First-principles data

crystal; symmetry; method; formation enthalpy [eV atom⁻¹]
BiW₆Hf₆Sb₃; No. 146; PET-OMAD-S (machine-learned potential); 0.1
Cd4ZnSe4S; Cm; PET-OMAD-S (machine-learned potential); -0.6